We ran PBEsol on a (010) surface slab of PdNiSn (about 9 Å thick, orientation given in the ordered crystal's axes, with gold in place of the outermost palladium) and found that its work function is 4.7 eV.

We ran vdW-DF3-opt2 on the TiNb2Ru3(10-10) surface in #164 (15.2 Å thick film) (remark: doubtful: the cells may differ in a second way, such as a distortion that only some of them made, so their differences needn't come from the stated change) and found that its work function is 4.1 eV.

We ran HSE06 on the Sc4InGeC2(11-20) surface in #187 (6.6 Å thick film) and found that its work function is 2.7 eV.

When the (010) surface of IrPdSi2 in Pmc21 (12.1 Å film) is calculated with r²SCAN (remark: doubtful), the work function is 4.3 eV.

When the CaRhIrSn2(100) surface in #129 (4.4 Å thick film) is calculated with vdW-DF3-opt1, the work function is 4.0 eV.

We ran PBEsol on the (10-10) surface of Ag5Cu4 in P31m (8.3 Å film) and found that its work function is 4.3 eV.

We ran PBEsol on the (110) surface of NiAl5 in P4/mmm (5.9 Å film) and found that its work function is 4.5 eV.

We ran PBEsol on the RuSb(010) surface in #62 (5.7 Å thick film) and found that its work function is 4.6 eV.